- CoPd (R-3m), at 9 GPa: DFT (LDA) density of states within about 0.2 eV of the Fermi level 1.048 states/eV per atom, mean Fermi velocity 3.683 10⁵ m/s, spin polarisation near the Fermi level -71.57 %, largest spin moment on one atom 1.816 μB, magnetocrystalline anisotropy (positive for an easy axis) 0.120 meV/atom, magnetocrystalline anisotropy per volume (positive for an easy axis) 1.573 MJ/m³; vs measured: CoPd (phase not stated) at ambient pressure: ordered moment 1.97 μB (for Co, neutron diffraction)
- Ag9Cu (P4/m): DFT-PBEsol density of states within about 0.2 eV of the Fermi level 0.261 states/eV per atom
- Pt₂Al₃ intermetallic (P3̄m1, trigonal), strained +2.25% in shear between [0001] and [11̄00]: DFT-r2SCAN density of states within about 0.2 eV of the Fermi level 0.165 states/eV per atom, energy relative to the unstrained cell 2.167 meV/atom, shear stress 1.972 GPa
- PtNbS₂Te₂ (P2/m, monoclinic): rev-vdW-DF2 density of states within about 0.2 eV of the Fermi level 0.548 states/eV per atom